First-principles data

- Mg₂BiSe (space group R-3m): r²SCAN electronic DOS at the Fermi energy 0.24 per eV per atom
- La5InAl2 (space group I4/mcm): r²SCAN electronic DOS at the Fermi energy 0.79 per eV per atom
- SrNiSi (space group P2₁3): r²SCAN electronic DOS at the Fermi energy 0.20 per eV per atom
- Sc₆MgMn₂ (space group Immm): r²SCAN electronic DOS at the Fermi energy 0.96 per eV per atom
- Sc4In3Si (space group Pmm2): r²SCAN electronic DOS at the Fermi energy 0.82 per eV per atom
- Y₂MnCo₃Ge₄ (space group P-4m2): r²SCAN electronic DOS at the Fermi energy 0.53 per eV per atom
- Ba₂Au₇Al₁₂ (space group P-6): r²SCAN electronic DOS at the Fermi energy 0.32 per eV per atom
- Sc₄GeC₂As (space group P-6m2): r²SCAN electronic DOS at the Fermi energy 0.19 per eV per atom
- EuNpP2 (space group R-3m): r²SCAN electronic DOS at the Fermi energy 1.22 per eV per atom
- Ti₆V₇ (space group R-3m): r²SCAN electronic DOS at the Fermi energy 1.69 per eV per atom
- V₃Co₅ (space group Cmmm): r²SCAN electronic DOS at the Fermi energy 0.67 per eV per atom
- Y₂ZrIn₃ (space group P4/mmm): r²SCAN electronic DOS at the Fermi energy 0.67 per eV per atom